Simulation summary

We ran r2SCAN-D4//ωB97X-D3(BJ) on gaseous TaH2 (name: tantalum dihydride) (remark: not checked against measurements; a ground state's spin is unsure; not a one-electron transition, so may not be a spectrum's first strong band; this method's vertical and adiabatic electronic energies are in an impossible order, so at least one is poor) and found that its vertical electron affinity (VEA) is 0.84 eV.
When gaseous TiCl4(PH3) (name: tetrachloro(phosphine)titanium) is calculated with CCSD(T)//ωB97X-D3(BJ) (remark: not checked against measurements; a large triples correction), the vertical electron affinity (VEA) is 2.19 eV, the adiabatic electron affinity (optimised anion fragmented but still loosely held together) is 2.70 eV and the anion VDE (anion is a weakly bound complex of fragments) is 3.23 eV.
When gaseous TiCl3(O2CH) (name: trichloro(formato)titanium) is calculated with CCSD(T)//ωB97X-D3(BJ) (remark: not checked against measurements; a large triples correction), the vertical electron affinity (VEA) is 2.22 eV, the adiabatic electron affinity EA_ad is 2.70 eV and the vertical detachment energy of the anion is 3.17 eV.